Computed values

formula, symmetry, system, method, remark, result
Li₃MgCd₄, "P4̄m2, #115", -, r²SCAN, -, ρ 5.437 g/cc; average nearest-neighbor distance ⟨dNN⟩ 2.881 Å; unit-cell edge length a 4.689 Å; c-axis lattice parameter 6.872 Å; mean bond length between the Cd site and its 10 nearest neighbours 2.987 Å
ZrICl, "P1, #1", atomic ordering with P1 symmetry, rVV10, -, harmonic average of the effective mass of holes over crystal directions 0.934 m₀; polycrystalline shear modulus in the Voigt-Reuss-Hill approximation 14.97 GPa; isotropic Young's modulus in the Voigt–Reuss–Hill (VRH) scheme 37.91 GPa; highest Γ-point phonon frequency of the simulation cell 290.1 1/cm; E − E(C2/m ordering) 35.31 meV/atom; ν (Hill average) 0.266
MnFe₄Ni₁₅, "P4/mmm, #123", -, PBEsol, -, cell volume per atom 10.7 A^3/atom
Ba₂SrMoO₆, "Fm3̄m, #225", -, HSE12s, -, calculated lowest direct bandgap 3.786 eV
Ga3Al5PAs7, R3m, -, PBEsol, -, electron effective mass m* 0.08 m₀
C₂H₉N₄Te₄P, "Cc, #9", -, r2SCAN+D3(BJ), without LO-TO splitting, ω_max(Γ) 3544 1/cm
FePd₆Cu, "P4/mmm, #123", -, EAM (force field), -, cell volume per atom 14.1 A^3/atom
Ag7Pb3, C2/m, at 10 GPa, r²SCAN, -, calculated VBM–CBM gap 0.00 eV